{"formula": "wurtzite zinc(II) selenide", "case": "zinc-site tantalum, 4.17% Ta substitution", "xc": "r2SCAN meta-GGA", "remark": "doubtful: the moment doesn't fit the electron count, so bands are partly filled on this k-mesh", "net μ_spin per cell [μ_B]": 2.75, "largest atomic spin magnetic moment [μ_B]": 1.475}
{"formula": "AtCuO₂Sr₂", "sg": "R-3m", "case": "copper-site nickel, 1 out of 4", "xc": "r2SCAN+rVV10", "net μ_spin per cell [μ_B]": 1, "largest atomic spin magnetic moment [μ_B]": 0.838}
{"formula": "AlGa₂In₄P₇", "sg": "R3m", "case": "neutral phosphorus vacancy (site 3 of 7), 42-atom simulation cell", "xc": "DFT (PBEsol)", "remark": "doubtful: the moment doesn't fit the electron count, so bands are partly filled on this k-mesh", "net μ_spin per cell [μ_B]": 0.525, "largest atomic spin magnetic moment [μ_B]": 0.048}
{"formula": "Cl₆InLi₂Rb", "sg": "R-3", "case": "neutral chlorine vacancy, 30-atom simulation cell", "xc": "r2SCAN meta-GGA", "net μ_spin per cell [μ_B]": 1, "largest atomic spin magnetic moment [μ_B]": 0.296}
{"formula": "tetragonal scheelite BiVO4", "sg": "I41/a", "case": "Nb substituting for Bi, 1 in 4", "xc": "TASK", "net μ_spin per cell [μ_B]": 2, "largest atomic spin magnetic moment [μ_B]": 0.992}
{"formula": "orthorhombic lanthanum scandate", "sg": "Pnma", "case": "scandium-site cadmium, 1 out of 8", "xc": "rMS-RPBEl", "net μ_spin per cell [μ_B]": 1, "largest atomic spin magnetic moment [μ_B]": 0.150}
{"formula": "Cs2MoCl4I2", "sg": "I4/mmm", "case": "neutral Cl vacancy, 36-atom cell", "xc": "HSE06 hybrid DFT", "net μ_spin per cell [μ_B]": 9, "largest atomic spin magnetic moment [μ_B]": 1.940}
{"formula": "zinc orthovanadate", "sg": "Cmce", "case": "zinc-site rhenium (site 2 of 2), 1 out of 6", "xc": "DFT (PBEsol)", "net μ_spin per cell [μ_B]": 1, "largest atomic spin magnetic moment [μ_B]": 0.665}